DFT results

Calculations on orthorhombic Ti₂SnO₆ (No. 21) with DFT (PBEsol) yield an average distance from Sn to its 4 nearest neighbors of 1.937 Å.
With DFT (PBEsol), we obtain for SnPb2Si3Ge6 (Cm) an average distance from Sn to its 4 nearest neighbors of 2.637 Å and an average distance from Pb to its 4 nearest neighbors of 2.663 Å.
Calculations on Sn3SiS8 (C2) with DFT (PBE) yield an average distance from Sn to its 4 nearest neighbors of 2.435 Å and an average distance from Si to its 4 nearest neighbors of 2.151 Å.
Calculations on monoclinic Si₂SnGe (No. 11) with DFT (PBEsol) yield an average distance from Sn to its 4 nearest neighbors of 2.583 Å and an average distance from Ge to its 4 nearest neighbors of 2.452 Å.
With DFT (PBEsol), we obtain for monoclinic Sn₃GeF₈ (No. 5) an average distance from Sn to its 4 nearest neighbors of 2.234 Å and an average distance from Ge to its 4 nearest neighbors of 2.043 Å.
Calculations on monoclinic KTiZrSnO₆ (No. 8) with DFT (PBEsol) yield an average distance from Sn to its 4 nearest neighbors of 2.097 Å and an average distance from Zr to its 4 nearest neighbors of 1.959 Å.
With DFT (PBE), we obtain for monoclinic Mg₂GeSnN₄ (No. 7) an average distance from Sn to its 4 nearest neighbors of 2.086 Å.
Calculations on Sn3GeSi8 (P1) with DFT (PBEsol) yield an average distance from Sn to its 4 nearest neighbors of 2.614 Å.
With DFT (PBE), we obtain for Zn2GeSnN4 (Pc) an average distance from Sn to its 4 nearest neighbors of 2.069 Å.
Calculations on monoclinic SnZn₂O₃ (No. 8) with DFT (PBE) yield an average distance from Sn to its 4 nearest neighbors of 2.340 Å.
With DFT (PBEsol), we obtain for orthorhombic GeSnSiN₄ (No. 24) an average distance from Sn to its 4 nearest neighbors of 2.036 Å.
With DFT (PBE), we obtain for SnGe2Si5 (Pm) an average distance from Sn to its 4 nearest neighbors of 2.588 Å and an average distance from Ge to its 4 nearest neighbors of 2.465 Å.